* the reaction acac* + CH3OH* → Hacac* + CH3O* on Ir(111), Hacac: acetylacetone (enol), acac: acetylacetonate: RPBE//rev-vdW-DF2 (remark: the top lies below the separated reactants or products) activation barrier from reactants adsorbed at infinite separation 0.31 eV
* CH3CHC(O)CHCCHCHCH* + O* → CH3CHC(O)CHCCHCHC* + OH* step on the (0001) surface of Ru: optB88-vdW//rev-vdW-DF2 (remark: the same calculation in rev-vdW-DF2 missed its lab check) activation barrier from reactants adsorbed at infinite separation 1.52 eV
* the reaction cyclo[C(CH2)CHCHCHCH]* + O* → cyclo[C(CH)CHCHCHCH]* + OH* on Rh(211): r2SCAN+rVV10//rev-vdW-DF2 (remark: the same calculation in rev-vdW-DF2 missed its lab check; the slab's lower magnetic state isn't used) activation barrier from reactants adsorbed at infinite separation 1.24 eV
* CCCHCHO* + O* → CCCHCO* + OH* step on the (111) surface of Cu: rev-vdW-DF2 (remark: this method missed its lab check) activation barrier from reactants adsorbed at infinite separation 1.42 eV
* reaction Mo((CH3)3CN)2(N(CH3)2)2* + H* → Mo((CH3)3CN)2(N(CH3)2)* + HN(CH3)2* on Mo(110): RPBE//rev-vdW-DF2 (remark: only an estimate, as no saddle converged) activation barrier from reactants adsorbed at infinite separation 1.48 eV
* the reaction MoOCl4* + SiH3* → MoOCl3* + SiH3Cl* on Si-terminated tetragonal MoSi2(112): rev-vdW-DF2 (remark: this method missed its lab check; the surface itself rearranges; the path may rise further; only an estimate, as no saddle converged) activation barrier from reactants adsorbed at infinite separation 0.52 eV
* CH3C(O)O* + O* → CH2C(O)O* + OH* step on the (111) surface of Ni: rev-vdW-DF2 (remark: this method missed its lab check; the barrier may be too low, as DFT didn't follow the whole path) activation barrier from reactants adsorbed at infinite separation 1.48 eV
* NH3* + Br* → NH2* + HBr* on γ-TiAl(110) (Al termination): optB88-vdW//rev-vdW-DF2 (remark: the same calculation in rev-vdW-DF2 missed its lab check; a lower minimum lies just before the saddle) activation barrier from reactants adsorbed at infinite separation 1.48 eV